First-principles data

compound	symmetry	method	result
Tl2SrCrCl6	P-1	r2SCAN+U+rVV10 shifted to the HSE06 gap	refractive index in the long-wavelength limit 1.82; high-frequency dielectric constant ε<sub>∞</sub> 3.32; optical constant n at 589 nm 1.85; optical birefringence (λ → ∞) 0.020; Δn at 589 nm 0.022; V-number 36
ThAgAsO	#129	r2SCAN shifted to the HSE06 gap	ordinary index n<sub>o</sub> at 589 nm (E ⊥ c) 4.20; refractive index n in the crystallographic c direction at λ = 589 nm 4.42